First-principles data

When O4SiTi (Pmmm) (biaxially strained by -1% in the (001) plane) is calculated with PET-OMat-S (machine-learned potential), the ΔE vs. the undeformed cell is 3.969 meV per atom and the mean in-plane stress σ_∥ (positive = tensile) is -6.857 GPa. When Al2InN6Sc3 (Amm2) (uniaxial [010] strain of +1.2%) is calculated with DFT (r2SCAN), the ΔE vs. the undeformed cell is 1.236 meV per atom and the uniaxial stress (tension positive) is 3.215 GPa. We ran rMS-RPBEl on In6P4AsSb (P3m1) (-2% biaxial strain in the (0001) plane) and found that its ΔE vs. the undeformed cell is 8.891 meV per atom and its mean in-plane stress σ_∥ (positive = tensile) is -2.490 GPa. When AgGa4Ni (P4/mmm) (-3% uniaxial deformation along [001], cell otherwise fixed) is calculated with BEEF-vdW (remark: doubtful), the ΔE vs. the undeformed cell is 4.744 meV per atom. When In5GaSe6 (Cm) (+2% biaxial strain in the (001) plane, other dimensions held) is calculated with r²SCAN+D3(BJ), the ΔE vs. the undeformed cell is 6.557 meV per atom and the mean in-plane stress σ_∥ (positive = tensile) is 1.805 GPa. We ran PET-OMAD-S (machine-learned potential) on CdMgTe2 (Amm2) (uniaxial [010] strain of +2%) and found that its ΔE vs. the undeformed cell is 1.061 meV per atom and its uniaxial stress (tension positive) is 0.482 GPa. We ran WC on hexagonal CrSi2 (biaxially strained by -1.5% in the (0001) plane) and found that its ΔE vs. the undeformed cell is 7.781 meV per atom and its mean in-plane stress σ_∥ (positive = tensile) is -7.131 GPa. We ran DFT (PBEsol) on beta-Li3O4Ta (-3% uniaxial deformation along [100], cell otherwise fixed) and found that its ΔE vs. the undeformed cell is 4.639 meV per atom and its uniaxial stress (tension positive) is -4.916 GPa. When CuMgRbTe2 (I-4m2) (uniaxial [110] strain of +2%) is calculated with DFT (r2SCAN), the ΔE vs. the undeformed cell is 0.905 meV per atom and the uniaxial stress (tension positive) is 0.500 GPa. When fcc Ar (biaxially strained by +0.8% in the (111) plane) is calculated with r²SCAN+D3(BJ), the ΔE vs. the undeformed cell is 0.105 meV per atom and the mean in-plane stress σ_∥ (positive = tensile) is 0.055 GPa. We ran DFT (PBEsol) on Co4Ga3Mn (Pmmm) (biaxially strained by +2.4% in the (100) plane) (remark: doubtful) and found that its ΔE vs. the undeformed cell is 8.064 meV per atom. When Mg2O4Si (P-3m1) (uniaxial [1-100] strain of -1.5%) is calculated with PET-OMAD-S (machine-learned potential), the ΔE vs. the undeformed cell is 1.019 meV per atom and the uniaxial stress (tension positive) is -2.153 GPa. We ran PET-OMAD-S (machine-learned potential) on MnP-type GeNi (under +2.25% shear between [010] and [100]) and found that its ΔE vs. the undeformed cell is 2.256 meV per atom and its shearing stress (τ) is 2.468 GPa. We ran DFT (PBEsol) on CaN6 (Fddd) (biaxially strained by -3.6% in the (100) plane) and found that its ΔE vs. the undeformed cell is 9.474 meV per atom and its mean in-plane stress σ_∥ (positive = tensile) is -3.155 GPa. We ran EAM (force field) on Mo3TaW (Cm) (biaxially strained by -1.2% in the (001) plane) and found that its ΔE vs. the undeformed cell is 6.452 meV per atom and its mean in-plane stress σ_∥ (positive = tensile) is -5.382 GPa. When CoTa (Pm-3m) (biaxially strained by -2% in the (001) plane) is calculated with SOGGA (remark: not the ground state; doubtful), the ΔE vs. the undeformed cell is -0.307 meV per atom. When Al2As3In2N (Amm2) (under +6.75% shear between [100] and [001]) is calculated with DFT (r2SCAN), the ΔE vs. the undeformed cell is 13.01 meV per atom and the shearing stress (τ) is 2.863 GPa. We ran DFT (PBEsol) on MnCo4Pt (P2/m) (+4.5% uniaxial strain along [100]) (remark: doubtful) and found that its ΔE vs. the undeformed cell is 21.52 meV per atom. We ran SevenNet-l3i5 (machine-learned potential) on Ba2IKO6 (R-3) (uniaxial [11-20] strain of -0.8%) (remark: doubtful: the cells may differ in a second way, such as a distortion that only some of them made, so their differences needn't come from the stated change) and found that its ΔE vs. the undeformed cell is -0.193 meV per atom and its uniaxial stress (tension positive) is 0.283 GPa. We ran DFT (PBEsol) on rutile F2Mg (biaxially strained by -2% in the (001) plane) and found that its ΔE vs. the undeformed cell is 6.054 meV per atom and its mean in-plane stress σ_∥ (positive = tensile) is -4.003 GPa. When Cd2Hg4S3Se3 (Cm) (biaxially strained by -2.4% in the (100) plane) is calculated with N12, the ΔE vs. the undeformed cell is 4.935 meV per atom and the mean in-plane stress σ_∥ (positive = tensile) is -1.151 GPa. We ran DFT (PBEsol) on In2AlN3 (P3m1) (+1.5% uniaxial strain along [0001], other dimensions held) and found that its ΔE vs. the undeformed cell is 2.503 meV per atom and its uniaxial stress (tension positive) is 4.369 GPa. We ran CHGNet 0.3.0 (machine-learned potential) on B27-BTi (biaxially strained by -2.4% in the (010) plane) and found that its ΔE vs. the undeformed cell is 8.335 meV per atom and its mean in-plane stress σ_∥ (positive = tensile) is -5.046 GPa. We ran rigid-ion Morse (force field) on GeO4Sr2 (Fddd) (uniaxial [100] strain of +0.8%) and found that its ΔE vs. the undeformed cell is 0.295 meV per atom and its uniaxial stress (tension positive) is 0.715 GPa.